Calculated properties

HSE06 hybrid DFT gives rhombohedral magnesium tin telluride (MgSn₄Te₅) (R3̄m) a calculated VBM–CBM gap of 0.21 eV.